First-principles data

Formula & Space group & Theory & Mean atomic volume [Å³ per atom] \\
\hline
Si$_{5}$Ge$_{3}$ & P1, triclinic & GFN1-xTB (tight binding) & 21 \\
MgZnO$_{2}$ & Pmc2$_{1}$, orthorhombic & PBEsol & 12 \\